DFT results

r²SCAN+rVV10 predicts that ZrSiTe (space group P4/nmm) has an ε′(633 nm) of 9.8 and an imaginary dielectric function ε<sub>2</sub>(633 nm) of 10.
r²SCAN+rVV10 predicts that Na2CdPaSe4 (space group P2/m) has a mean atomic volume of 25.2 Å³ per atom.
r²SCAN+rVV10 gives 155Gd Mössbauer spectroscopy of GdCsPo<sub>2</sub> (space group No. 166) a Gd IS (vs. SmPd<sub>3</sub> source) of 0.54 mm/s, an electric quadrupole interaction parameter eQV_zz for gadolinium of 0.26 mm/s, a main component V<sub>zz</sub> of the EFG tensor at Gd of 0.60 ×10²¹ V/m² and an asymmetry parameter of the electric field gradient at Gd of 0.13.
r2SCAN meta-GGA gives HfNb5 (space group Cmmm) a formation energy of 0.04 eV/atom.